Calculated properties

G0W0@ωB97X-D3(BJ)//ωB97X-D3(BJ) gives gaseous NHiPr (name: isopropylaminyl radical) (remark: not checked against measurements) a binding energy of occupied level 1 (counted from the highest, with levels of like energy grouped) of 10.4 eV, a binding energy of occupied level 2 (counted from the highest, with levels of like energy grouped) of 11.0 eV, a binding energy of occupied level 3 (counted from the highest, with levels of like energy grouped) of 12.7 eV, a binding energy of occupied level 4 (counted from the highest, with levels of like energy grouped) of 13.3 eV, a binding energy of occupied level 5 (counted from the highest, with levels of like energy grouped) of 13.5 eV and a binding energy of occupied level 6 (counted from the highest, with levels of like energy grouped) of 14.1 eV.

harmonic transition-state theory on r²SCAN+rVV10//rev-vdW-DF2 gives the reaction MoO2(acac)2* → MoO(acac)2* + O* on Mo(321) precovered with 5.4 CO per nm² (1.67 nm² cell, acac: acetylacetonate) (remark: the same calculation in rev-vdW-DF2 missed its lab check on clean surfaces' barriers; the surface itself rearranges; the layer rearranges into a higher form than its reference, and a lower one may exist; may be too fast, as any rise to the separated fragments isn't counted) a log10 of the forward rate constant in s⁻¹ (200 °C) of 6.9, a log10 of the forward rate constant in s⁻¹ (300 °C) of 8.1, a log10 of the forward rate constant in s⁻¹ (400 °C) of 9.0 and a log10 of the reaction probability per collision from the gas (300 °C, if the layer doesn't block it) of 0.0.

optB88-vdW//rev-vdW-DF2 predicts that the reaction 3/4 ZrSi2(s) + SiHCl3(g) → 5/2 Si(s) + 3/4 ZrCl4(g) + 1/2 H2(g) (remark: this method missed its lab check, putting depositions too far uphill) has an electronic reaction energy of -0.73 eV, a reaction free energy with each gas at 1 bar (200 °C) of -0.90 eV, a reaction free energy with each gas at 1 bar (300 °C) of -0.93 eV and a reaction free energy with each gas at 1 bar (400 °C) of -0.96 eV.

G₀W₀@r²SCAN + r²SCAN relaxation energies predicts that an interstitial Al atom (Al_{i}) in HZO [#2] (an ordered alloy) (remark: a lower state may be missing; a charge may not be stable; the host's gap may be too narrow; a doubtful quasiparticle; not converged with the cell's size; not checked against measurements) has a transition level above valence band (+1/0) of 5.23 eV.

RPBE//rev-vdW-DF2 predicts that the reaction Rh(cyclo[C(CHCH3)CHCHCHCH])* → Rh* + cyclo[C(CHCH3)CHCHCHCH]* on Rh(100) (remark: an adsorbate's ring lies on the surface, and has nearly left its metal; DFT didn't follow the whole path) has an activation barrier from the adsorbed reactant of 0.74 eV.

HSE06 predicts that C substituting for O, with H added, near the a-SiO2/a-InGaZnO4 interface (6.4 Å into the amorphous InGaZnO4 from interface 2) (remark: one site in one model; includes a wider rearrangement of the stack; an unsure charge correction; its depth differs with its charge; not checked against measurements) has a binding energy (positive if bound) relative to a free H atom (charge +6 before and after) of 0.42 eV, a binding energy (positive if bound) relative to a free H atom (charge +4 before and after) of 1.18 eV, a binding energy (positive if bound) relative to a free H atom (charge +3 before and after) of 3.74 eV, a binding energy (positive if bound) relative to a free H atom (Fermi level at the VBM of amorphous InGaZnO4) of 5.46 eV and a binding energy (positive if bound) relative to a free H atom (Fermi level at mid-gap of amorphous InGaZnO4) of 4.15 eV.

HSE06 predicts that an O vacancy with added 2 H near the interface of amorphous Al2O3 on amorphous SiO2 (0.5 Å into the amorphous SiO2 from interface 1) (remark: one site in one model; the passivant doesn't stay bonded at the defect) has a net spin moment (charge state +1) of 1 μB and a largest Hirshfeld spin of one atom, on Si (charge state +1) of 0.52 μB.

transition-state theory on ωB97M-V//r²SCAN+rVV10 predicts that the ligand transfer O* + TiF4 → O-TiF3* + F*, which hands F to a top Zr atom (originally bonded to 6 O) on bare monoclinic ZrO2(-111) (1.33 nm² cell) (remark: not checked against measurements) has a log10 of the rate constant of crossing the barrier in s⁻¹ (from the adsorbed state, 150 °C) of 9.7, a log10 of the rate constant of crossing the barrier in s⁻¹ (from the adsorbed state, 250 °C) of 10.4 and a log10 of the rate constant of crossing the barrier in s⁻¹ (from the adsorbed state, 350 °C) of 11.0.

GGA-PBEsol predicts that a single Ir adatom at an A step (with a square microfacet) of Ti(0001) (remark: the same calculation in r2SCAN+rVV10 missed its lab check on barriers; the adatom is metastable, as it's lower once it enters or rearranges the surface) has a Ehrlich-Schwoebel barrier by a hop (descent saddle less terrace saddle) of 0.232 eV and a Ehrlich-Schwoebel barrier by exchange (descent saddle less terrace saddle) of -0.009 eV.

r²SCAN-D4//ωB97X-D3(BJ) predicts that the gas-phase dissociative electron attachment e⁻ + Zr(NHMe)(NMe2)3 → Zr(NMe2)3⁻ + NHMe (remark: not checked against measurements) has a thermochemical threshold energy at 0 K of 3.65 eV.

HSE06+D3(BJ)//r²SCAN+rVV10 predicts that Sb_4 adsorbed on pristine β-Si3N4(0001) (unreacted with the surface) (remark: the same calculation in r2SCAN+rVV10 missed its lab check; the surface is metastable, as it has a lower form; the flat form isn't level) has an energy of the heaped or upright form less the flat-lying form of -1.86 eV.

rev-vdW-DF2 predicts that solid W(C10H18F4P2)(CO)5 (C10H18F4P2 has SMILES CC(C)(C)P1C(F)(F)P(C(C)(C)C)C1(F)F) (molecular crystal, space group P21/c, 8 formula units per primitive cell) has a mean W-C bond length of 2.037 Å, a mean W-P bond length of 2.517 Å, a shortest intermolecular O-H contact of 2.35 Å, a shortest intermolecular F-H contact of 2.39 Å, a shortest intermolecular O-C contact of 3.14 Å and a shortest intermolecular W-O contact of 4.06 Å.

r²SCAN+rVV10 predicts that the reaction H2O(g) + Cl* → OH* + HCl(g) (exchange with a surface group; the molecule's H atom bonds to the surface group's Cl atom, and the rest of the molecule stays on the surface) at a surface Ga atom on otherwise pristine GaN(11-20) surface (a neighbouring N bears H, 1.14 nm² cell) (remark: its k-points omit Γ, so the gap may be too wide) has a highest occupied level of the slab (before the step, relative to vacuum) of -6.31 eV, a lowest unoccupied level of the slab (before the step, relative to vacuum) of -3.51 eV, a highest occupied level of the slab (after the step, with any gaseous product gone, relative to vacuum) of -6.08 eV and a lowest unoccupied level of the slab (after the step, with any gaseous product gone, relative to vacuum) of -3.36 eV.

HSE06 gives a defect pair of C substituting for B and Mg substituting for B (CB–MgB) in hexagonal boron nitride (at the measured lattice, charge +1, spin 1/2, about C1 symmetry) a net spin on all the B atoms of 0.02 electrons, a net spin on all the C atoms of 0.00 electrons, a net spin on all the Mg atoms of 0.00 electrons and a net spin on all the N atoms of 0.98 electrons.

r²SCAN predicts that the recoil ejection of GeHCl2 from the surface of germanium (100) (clean p(2×2) asymmetric-dimer starting surface, HCl uptake 6.3 nm⁻²) (kick along the outward normal to the group GeHCl2 as a whole, which has 1 Ge-Ge bond to the surface and whose Ge lies 1.80 Å below the highest atom, 1.28 nm² cell at 0 K) (remark: Bader's method divides the host's own bonds unreliably) has a Bader charge of the kicked Ge (before the kick) of 1.20 e and a mean Bader charge of the Ge bonded to it (before the kick) of 0.46 e.

DD-PBE0 on HSE06 geometries gives a defect pair of O substituting for N and Zr substituting for Al (ON–ZrAl) in w-aluminum nitride (charge +1, spin 1/2, about Cs symmetry, nucleus: O with 3 Al at 1.88 to 1.92 Å and 1 Zr at 2.20 Å, part of the defect, 2.2 Å from the atom with the most spin) an isotropic ¹⁷O hyperfine coupling a of -6.31 MHz, an axial ¹⁷O hyperfine coupling b (A∥ = a + 2b) of -5.96 MHz, a quadrupole coupling eQVzz/h of ¹⁷O of 1.63 MHz and a net spin on the atom (in its Voronoi cell) of 0.066 electrons.

HSE06-D3(BJ)//r²SCAN+rVV10 predicts that the etch step (*Ge)GeCl3 + *Ge-Cl → *Ge + *Ge + GeCl4(g) (GeCl4 leaving, with a neighbour's Cl; once the site has reacted with 2 Cl2) on Si0.5Ge0.5(100)-(2×1), with one Cl on each dimer atom (at a site where one Ge atom starts bonded to Cl at 2.17, Cl at 2.17, Cl at 2.18, Ge at 2.57 Å, 1.22 nm² cell) (remark: not checked against measurements; includes the strain of a crowded layer; one random arrangement of the alloy) has a reaction energy (to the adsorbed products, before desorption) of -0.36 eV.

r²SCAN predicts that an O atom (neighbours Zn at 2.05 Å (which has 4 O), In at 2.08 Å (5 O), In at 2.13 Å (5 O), Zn at 2.21 Å (4 O); 2.48 Å from the defect) at an O vacancy (charge +2; the missing O was bonded to 2 In and 1 Zn; nearest metals Zn at 2.2 Å, In at 2.3 Å, In at 2.4 Å, Zn at 2.7 Å and In at 3.0 Å) in amorphous In-Ga-Zn oxide (In:Ga:Zn = 3:1:2) (remark: such values missed their lab check; a learned potential made the glass; includes a lasting rearrangement of the glass) has a quadrupole coupling C_Q of ¹⁷O of -2.53 MHz and a field-gradient asymmetry η of 0.50.

DD-r²SCAN predicts that an Al self-interstitial (Al_{i}) in corundum (alumina) (net spin 1 μB at charge 0 and 0 μB at charge -1, in a metastable form at charge -1) (remark: such values missed their lab check) has a relaxation energy (charge 0, from the geometry of charge -1) of 1.72 eV, a Huang Rhys factor (charge 0, from the geometry of charge -1) of 31, an effective phonon energy (charge 0, along the 0/-1 configuration coordinate) of 48 meV, a relaxation energy (charge -1, from the geometry of charge 0) of 1.73 eV, a Huang Rhys factor (charge -1, from the geometry of charge 0) of 29 and an effective phonon energy (charge -1, along the 0/-1 configuration coordinate) of 53 meV.

r²SCAN gives an O atom (bonded to 3 In and 1 Ga; 2.79 Å from the defect) at an O vacancy holding one H (charge -1; as H on metal; the missing O was bonded to 1 In and 2 Ga; nearest metals Ga at 1.6 Å, In at 1.7 Å, Ga at 2.1 Å, In at 3.5 Å and In at 3.6 Å) in amorphous indium gallium zinc oxide with an atomic ratio of In:Ga:Zn = 4:1:1 (remark: not checked against measurements; a learned potential made the glass; it may ionize in a larger cell; metals trap two of the electrons, and in HSE06 such forms are almost never as stable as charge +1; without the cell's charged background, about 0.2 eV higher per unit of positive charge; with the core hole its sign may differ) an initial-state O 1s binding-energy shift (relative to its element's mean in the defect-free film) of 0.23 eV and an initial-state O 1s binding-energy shift (relative to the same atom without the defect) of 0.01 eV.

DD-PBE0 on HSE06 geometries gives a defect pair of Al substituting for In and N substituting for O (AlIn–NO) in c-indium oxide (charge +2, spin 1/2, on the In site with 6 O at a mean 2.19 Å, about C1 symmetry, nucleus: Al with 4 O at 1.85 to 1.96 Å and 1 N at 1.91 Å, part of the defect, 1.91 Å from the atom with the most spin) (remark: the isotropic part lacks core polarization) an isotropic ²⁷Al hyperfine coupling a of -22.3 MHz and an axial ²⁷Al hyperfine coupling b (A∥ = a + 2b) of 1.41 MHz.

PBE0-D3(BJ)/SMD//B3LYP-D4 with 12 explicit outer waters predicts that the formation of [Ir(C2H8N2)(H2O)4]³⁺ from [Ir(H2O)6]³⁺ and C2H8N2 in aqueous solution with release of 2 H2O (ligand, in any protonation state: ethylenediamine) (remark: the same calculation in ωB97M-V/SMD missed its lab check; the method's mean absolute error on like measurements is 3.3 log units; a structure keeps a stray imaginary mode) has a log10 of the binding constant at 25 °C of 28.7.

ωB97X-D3(BJ) gives the gas-phase protolysis TaH3Cp2 + HCOOH → TaH3(HCOO)Cp + CpH a reaction entropy at 298 K and 1 bar of 33.0 J/(mol K) and a zero-point contribution to the reaction enthalpy of -7.1 kJ/mol.

TASK on r²SCAN geometries gives MgZnO2 (Pmc2₁) with 3.12% H substitution for O (1.3×10²¹ cm⁻³) (ordered alloy, periodic array of neutral dopants, site beside 2 Mg and 2 Zn, at the undoped r2SCAN lattice, site symmetry m, no spin-orbit coupling) (remark: the same calculation in HSE06 missed its lab check; another form is close in energy, and other methods may prefer it) a theoretical change in the band gap (undoped host with as many electrons in jellium) of -0.095 eV, a rise of the absorption edge (undoped host with as many electrons in jellium) of 0.948 eV, an optical effective mass (undoped host with as many electrons in jellium) of 0.512 m_e and a unscreened plasma energy (undoped host with as many electrons in jellium) of 1.89 eV.